Within r²SCAN, RuRh2Ag (P3m1) (on the lattice of RuCo2Ag) (remark: without LO-TO splitting) is found to have a highest optical phonon frequency at Γ of 304 cm^-1. rhombohedral Ca3W2O9 (R-3m) was studied in PBEsol, where its minimum optical phonon frequency ω_min at the Γ point (imaginary modes negative) equals -155.3 cm^-1, its average high-frequency dielectric constant equals 5.197, its n_avg (long-wavelength limit, mean over directions) equals 2.280 and its ne − no equals -0.117. Within HSE06, B2 TiCo (Pm-3m) is found to have a net magnetic moment μ of 0.5 μB/atom. Within vdW-DF3-opt2, trigonal SrAg2Te2 (P-3m1) (remark: doubtful: the cell is unstable against strain in DFT) is found to have a single-crystal elastic constant C11 of 64.29 GPa, a single-crystal elastic constant C12 of 37.88 GPa, a single-crystal elastic constant C13 of 33.03 GPa, a single-crystal elastic constant C33 of 64.79 GPa and a single-crystal elastic constant C44 of -14.25 GPa. tetragonal Rb2Mg2AsBi (P4mm) was studied in PBEsol (remark: without LO-TO splitting), where its highest optical phonon frequency at Γ equals 262 cm^-1. Within revPBE0, trigonal InGa3PAs3 (P3m1) is found to have a calculated min. direct gap of 1.504 eV. hcp titanium (-2.4% biaxial strain in the (10-10) plane) was studied in EAM (force field) (remark: without LO-TO splitting), where its highest optical phonon frequency at Γ equals 340 cm^-1. GaAl3As4 (Amm2) was studied in PBEsol (remark: without LO-TO splitting), where its highest optical phonon frequency at Γ equals 376 cm^-1. orthorhombic B2PAs (Pmc2_1) (-1.2% biaxial strain in the (001) plane) was studied in PET-OMat-S (machine-learned potential), where its cell volume per atom equals 13 Å³/atom. thortveitite-type scandium digermanate (C2/m) (+1.5% biaxial strain in the (100) plane) was studied in PBEsol, where its cell volume per atom equals 13 Å³/atom. Within HSE06, tetragonal ZnAl2SnAs4 (I-42m) is found to have a calculated bandgap energy of 1.6 eV. Within r2SCAN+D3(BJ), orthorhombic InGa3PSbAs2 (Pmm2) is found to have a cell volume per atom of 25 Å³/atom. Within rMS-RPBEl, trigonal Rh2In3 (P-3m1) (at 4 GPa) is found to have a calculated bandgap energy of 0.0 eV. Within LDA, trigonal Ba2CaSe3 (P-3m1) is found to have a minimum optical phonon frequency ω_min at the Γ point (imaginary modes negative) of 66.72 cm^-1. cubic CoPd7 (Fm-3m) was studied in PET-OMat-S (machine-learned potential), where its K0 equals 157 GPa. tetragonal calcium pernitride (CaN2) (I4/mmm) was studied in r2SCAN+D3(BJ), where its density of states within about 0.2 eV of the Fermi energy equals 0.422 states/eV per atom, its mean Fermi velocity ⟨vF⟩ equals 5.712 10⁵ m/s, its isotropically averaged Drude plasma energy equals 5.621 eV, its Drude ħω_p (ab-plane component) equals 4.662 eV, its c-axis Drude plasma frequency equals 7.165 eV and its ⟨ρλ⟩ (orientational average) equals 9.876 10⁻¹⁶ Ω m². ZnP2 (P63/mmc) (on the lattice of HgP2) was studied in r²SCAN (remark: doubtful: it relaxed to a cell whose proportions differ from the given one's by over 8%; without LO-TO splitting), where its highest optical phonon frequency at Γ equals 528 cm^-1. Within mBEEF, tetragonal TaNb2P3 (I4_1md) is found to have an enthalpy of formation of -1.0 eV atom⁻¹. orthorhombic HfTi2FeOs2Al6 (Imm2) was studied in LAK, where its calculated bandgap energy equals 0.5 eV. ThTeF2 (Pmmn) was studied in HSE06, where its calculated bandgap energy equals 2.1 eV. Within r²SCAN, tetragonal ZnInGaSe4 (I-4) is found to have a cell volume per atom of 26 Å³/atom. tetragonal PdNi8 (I4/mmm) was studied in HISS (remark: doubtful: the run may have ended in a false, metastable or unconverged electronic or spin state), where its net magnetic moment μ equals 0.8 μB/atom. BaSrO4 (Pmmn) (2 + 2 superlattice) was studied in r2SCAN+D3(BJ)-ATM, where its me* equals 0.71 m₀. monoclinic Ti2MoGeSi5 (C2) was studied in r2SCAN+SOC, where its enthalpy of formation equals -0.5 eV atom⁻¹.